DFT results

| Formula | Space group | Case | measured | Functional | Remark | Result |
|---|---|---|---|---|---|---|
| Ti2RhSi2 | P4/mbm | - | - | LDA | - | density of states within about 0.4 eV of the Fermi level 0.594 states/eV per atom |
| ZrMn$_{6}$Ge$_{6}$ | P6/mmm | (10$\bar{1}$1) surface plane, t$_{film}$ = 7.7 Å | - | GGA-PBEsol | - | surface energy 1.85 J/m² |
| beta-KP$_{2}$SbSe$_{6}$ | - | neutral Se on the Sb site, 40-atom supercell, referenced to the pure elements | - | PBEsol+D3(BJ) | doubtful: it includes the strain energy of another functional's geometry | formation energy 1.80 eV |
| YMoN$_{3}$ | Pmc2$_{1}$ | - | - | r²SCAN | - | volume 13.0 Å³ per atom |
| Ca$_{2}$MgS$_{3}$ | P$\bar{3}$m1 | - | - | r²SCAN | - | lattice constant a 3.913 Å; lattice constant c 9.589 Å |
| V3Cr3W2 | R-3m | - | - | mBEEF | - | density of states within about 0.4 eV of the Fermi level 0.782 states/eV per atom |
| YbVO4 | I41/amd | - | - | HSE | doubtful: it includes the strain energy of another functional's geometry | formation energy -2.70 eV per atom |
| hexagonal CdSe | - | - | shear modulus = 15.3 GPa, Young's modulus = 50 GPa, C11 = 70.46 GPa (hexagonal, single crystal, 298 K), C12 = 45.2 GPa (single crystal, 298 K), C13 = 39.26 GPa (wurtzite, single crystal, 298 K, adiabatic), C33 = 84.3 GPa (hexagonal, single crystal, 298 K) | Stillinger-Weber (force field) | - | shear modulus (Hill average) 31.29 GPa; Young's modulus (Hill average) 78.57 GPa; elastic constant C11 97.10 GPa; elastic constant C12 33.84 GPa; elastic constant C13 29.65 GPa; elastic constant C33 101.3 GPa |
| CdBi2 | I4122 | Ag substituting for Cd, 1 in 8 | - | r²SCAN | - | lattice constant a 8.869 Å; lattice constant c 5.254 Å; mean distance from the doped site to its 4 nearest neighbours 2.897 Å; change in volume per atom -1.589 % |
| Tl3TeO3F3 | R3 | Cd substituting for Tl (next to 3 F and 3 O), 1 in 9 | - | DD-r2SCANH | - | calculated gap between filled and empty levels 2.283 eV; net spin moment of the cell 1 μB; largest spin moment on one atom 0.312 μB |
| SnGe$_{9}$Si$_{2}$ | Cm | - | - | r²SCAN | - | lattice constant a 13.37 Å; lattice constant b 4.033 Å; lattice constant c 11.43 Å |
| RuO$_{2}$ | Pa$\bar{3}$ | Ru-site Ag, sublattice concentration 1/8 | - | GGA-PBEsol | - | density of states within about 0.4 eV of the Fermi level 0.563 states/eV per atom |
| CaLaCo$_{4}$ | F$\bar{4}$3m | neutral Ca on the Co site, supercell of 24 atoms | - | PBEsol+DMFT | - | largest lasting moment of a d shell in the paramagnet 0.617 μB; largest instantaneous moment of a d shell 1.524 μB |
| RhPt5 | P4/mmm | (110) surface, 3.9 Å film | - | HSE | doubtful | density of states within about 0.2 eV of the Fermi level 0.860 states/eV per atom |
| Co$_{9}$AgCu$_{2}$ | C2/m | Cu-site Pt, sublattice concentration 1/8 | - | GGA-PBEsol | - | substitution energy -0.72 eV |
| Ti$_{3}$WIr$_{2}$ | - | slab cut parallel to the (110) plane, ≈9-Å-thick layer, film plane {110} in the underlying cubic frame | - | GGA-PBEsol | - | work function 4.51 eV |
| FeAlGe | P4/nmm | (001) surface plane, t$_{film}$ = 16.4 Å | - | HISS | doubtful: it includes the strain energy of another functional's geometry | surface energy 1.52 J/m² |
| bcc Cr | - | (311) surface plane, t$_{film}$ = 11.5 Å | - | LDA | - | density of states within about 0.2 eV of the Fermi level 0.870 states/eV per atom |
| TiRuSi | Pnma | neutral Li interstitial, 24-atom cell, from the pure elements | - | rSCAN | doubtful: it includes the strain energy of another functional's geometry | formation energy 2.28 eV |
| Ni$_{5}$ZnAl$_{2}$ | Cmmm | neutral Zn vacancy, 32-atom supercell, referenced to the pure elements | - | PET-OMat-S (machine-learned potential) | - | formation energy 1.90 eV |
| Sn3SiO8 | P3 | - | - | GGA-PBEsol | doubtful: the cell and its end members may not have kept one structure | energy of mixing from SiO2 and SnO2 in the P6322 structure 8.702 meV/atom |
| Y2ScAu2 | P4/mbm | - | - | r²SCAN | - | lattice constant a 8.000 Å; lattice constant c 3.754 Å; density 8.525 g/cm³; mean distance to the nearest neighbour 2.971 Å; shortest distance between two atoms 2.937 Å |
| RhCuNi2Pd2 | I4mm | - | - | GGA-PBEsol | - | density of states within about 0.4 eV of the Fermi level 1.405 states/eV per atom; spin polarisation near the Fermi level -14.96 %; largest spin moment on one atom 0.661 μB; energy of mixing from RhNi3Pd2 and RhCu3Pd2 in the P4/mmm structure -5.804 meV/atom |
| La2Ag3CuAl4 | P-4m2 | - | - | PET-MAD-S 1.6 (machine-learned potential) | - | bulk modulus 79 GPa |